Computed values

GaNi2Sc3(101) slab (space group P4/mmm, #123), 12.0 Å film
functional: HISS
theoretical Eg: 0.00 eV

CuV2Ti2 (space group Fmmm, #69)
functional: GGA-PBEsol
theoretical Eg: 0.00 eV